First-principles data

When CaCu5-type Cu₅La is calculated with r2SCAN, the K_0 is 108 GPa. When HfReTa (space group P4/nmm) is calculated with r2SCAN, the K_0 is 195 GPa. We ran r2SCAN on HgNa₂O₂ (space group I4/mmm) and found that its K_0 is 51 GPa. When B₃Ca₄N₆Na (space group Im3̄m) is calculated with r2SCAN, the K_0 is 91 GPa. We ran r2SCAN on Ca₄O₁₁Ti₄ (space group P1) and found that its K_0 is 158 GPa. When Al₅Mn₃ (space group I4/mmm) is calculated with r2SCAN, the K_0 is 99 GPa. When B₃₆SbSc₁₇ (space group R3̄m) is calculated with r2SCAN, the K_0 is 189 GPa. When CN₂OSn₂ (space group Pccn) is calculated with r2SCAN+rVV10, the K_0 is 31 GPa.